Simulation summary

formula	symmetry	case	method	remark	result
cubic MnNi7	Fm-3m, no. 225	ε_biax = -2.25% in the (001) plane, all other strains zero	DFT-PBEsol	-	lowest ω_opt(Γ) (< 0 if imaginary) 150.6 1/cm
AgSbF6	R-3	at 3 GPa	PET-MAD-S 1.6 (machine-learned potential)	-	lowest ω_opt(Γ) (< 0 if imaginary) 85.93 1/cm
In2Se	C2/m	on the lattice of In2Te	PET-OMat-S (machine-learned potential)	doubtful: it relaxed to a cell whose proportions differ from the given one's by over 8%	lowest ω_opt(Γ) (< 0 if imaginary) 22.66 1/cm
HgV2O6	C2/m	-	DFT-PBEsol	-	lowest ω_opt(Γ) (< 0 if imaginary) 63.85 1/cm
tetragonal Ir2MgAl	P4/mmm, no. 123	-	PET-OMat-S (machine-learned potential)	-	lowest ω_opt(Γ) (< 0 if imaginary) 111.2 1/cm
orthorhombic TaPt2	Cmcm, no. 63	ε = +1.5% along [100], all other strain components zero	DFT-r2SCAN	-	lowest ω_opt(Γ) (< 0 if imaginary) 47.19 1/cm
tetragonal CaZnLaAg	P4mm, no. 99	-	PET-OMat-S (machine-learned potential)	-	lowest ω_opt(Γ) (< 0 if imaginary) 77.76 1/cm
orthorhombic Al6As5Sb	C222, no. 21	-	GFN1-xTB (tight binding)	-	lowest ω_opt(Γ) (< 0 if imaginary) 28.38 1/cm
trigonal CsGeSbCl6	P312, no. 149	-	DFT-PBEsol	-	lowest ω_opt(Γ) (< 0 if imaginary) -77.79 1/cm; ⟨ε_∞⟩ 3.386; n_∞ (orientational average) 1.840; double refraction (n_e − n_o) -0.242
rhombohedral AlSe	R3m, no. 160	-	r²SCAN+D3(BJ)	-	lowest ω_opt(Γ) (< 0 if imaginary) 66.48 1/cm; directionally averaged lattice thermal conductivity κ_L at 300 K 25.40 W/(m·K); 300 K lattice thermal conductivity (LTC) transverse to the c axis 37.23 W/(m·K); phonon thermal conductivity along the c-axis at 300 K 1.723 W/(m·K); Tr(κ_L)/3 at 300 K with zero isotopic mass variance 29.04 W/(m·K)
hexagonal KBeP	P63/mmc, no. 194	-	DFT-PBEsol	-	lowest ω_opt(Γ) (< 0 if imaginary) 92.17 1/cm
A15 V3Sn	-	(001) biaxial strain, ε = +1%	HSE12	-	lowest ω_opt(Γ) (< 0 if imaginary) 86.84 1/cm